DFT results

Crystal  Symmetry  System  Theory  Remark  Isotropic ⁶⁹Ga hyperfine coupling a [MHz]  Axial ⁶⁹Ga hyperfine coupling b (A∥ = a + 2b) [MHz]
β-Ga2O3  C2/m  K on Ga's site, charge -1, spin 1/2, on the Ga site with 6 O at a mean 2.00 Å, about C1 symmetry, nucleus: Ga with 6 O at 1.94 to 2.08 Å, 4.13 Å from the atom with the most spin  DD-PBE0 on HSE06 geometries  this charge is never the stable one; the isotropic part lacks core polarization  -10.8  1.01
hexagonal GaN  -  Mn-vacancy pair (Mn_Ga–V_N), charge 0, spin 5/2, about Cs symmetry, nucleus: Ga with 4 N at 1.91 to 1.96 Å, 3.19 Å from the atom with the most spin, mean of 2 alike  DD-PBE0 on HSE06 geometries  the isotropic part lacks core polarization  8.99  0.69